Computed values

We ran transition-state theory on optB88-vdW//r2SCAN+rVV10 on tetrakis(ethylmethylamido)hafnium adsorbed on Si(100) (2×1) reconstructed surface with every dimer atom capped by one H (supercell area of 1.18 nm²) (remark: not checked against measurements) and found that its Arrhenius activation energy of molecular desorption (250 °C) is 0.97 eV, its log10 of the rate constant of molecular desorption in s⁻¹ (150 °C) is 8.0, its log10 of the rate constant of molecular desorption in s⁻¹ (250 °C) is 10.2, its log10 of the rate constant of molecular desorption in s⁻¹ (350 °C) is 11.7 and its log10 of the rate constant of molecular desorption in s⁻¹ (450 °C) is 12.8. When AlH2(Me-amd) adsorbed on Al/Rh-terminated RhAl(110) (Me-amd: N,N'-dimethylacetamidinate) is calculated with rev-vdW-DF2 (remark: this method missed its lab check), the adsorption energy (negative if bound) is -3.40 eV and the formation energy (against Al(s), CH4(g), NH3(g) and H2(g)) is 0.70 eV. When an O atom (bonded to 3 In and 1 Zn; 3.70 Å from the defect) at an O vacancy (charge +2; the missing O was bonded to 1 In and 3 Zn; nearest metals Zn at 2.0 Å, Zn at 2.3 Å, In at 2.6 Å, Zn at 2.7 Å and Zn at 3.3 Å) in amorphous In-Zn-O with In:Zn = 1:3 is calculated with LAK on r2SCAN geometries (remark: such values missed their lab check; a learned potential made the glass), the quadrupole coupling C_Q of ¹⁷O is 2.34 MHz. We ran r2SCAN+rVV10 on perovskite SrTiO₃ with 1 Ti replaced by Hf in a supercell of 4 formula units (coherently strained (001) film, biaxial ε_∥ = -2%, P4 symmetry) (remark: not checked against measurements; for one orientation of the dopants) and found that its largest displacement of O from its ideal site is 0.42 Å. We ran r2SCAN+rVV10 on a free-standing HfO₂ slab (parent phase: cubic Fm-3m, orientation: (111), cation layers: 5) (in-plane lattice relaxed, with areas as cut, bare, held to its symmetry) (remark: not checked against measurements; keeps its phase only while its symmetry is held) and found that its lower principal in-plane strain from the bulk's lattice (positive if tensile) is -2.36 %, its higher principal in-plane strain from the bulk's lattice (positive if tensile) is -2.36 % and its energy gained by relaxing the in-plane lattice is 40.2 meV per cation. When an O vacancy holding one H in amorphous In-Ga-Zn oxide (In:Ga:Zn = 10:1:1) (mean over 5 sites with 3 In around the site) is calculated with HSE06 (remark: a learned potential made the glass; not checked against measurements), the reaction energy per H of filling the vacancy from H2 gas (negative if favourable) (charge 0 when empty and +1 when filled, Fermi level at the conduction band minimum) is -0.47 eV. When F substituting for O in amorphous ZrO₂ sandwiched between Pt(111) electrodes (2.4 angstrom from the electrode's outer atomic plane at interface no. 1, bonding partners 1 Pt and 3 Zr, 9.9×10¹³ per square centimetre) is calculated with HSE06 (remark: one site in one model; includes a wider rearrangement of the stack; run without spin; not checked against measurements), the formation energy at the electrode's Fermi level (against F2 molecules and O2 molecules) is -1.06 eV. We ran harmonic transition-state theory on RPBE//rev-vdW-DF2 on the NbCl(a) → Nb(a) + Cl(a) dissociation step on the Si-terminated NbSi₂(10-12) facet (remark: the surface itself rearranges) and found that its log10 of the backward rate constant in s⁻¹ (300 °C, per site at unit coverages) is 9.8.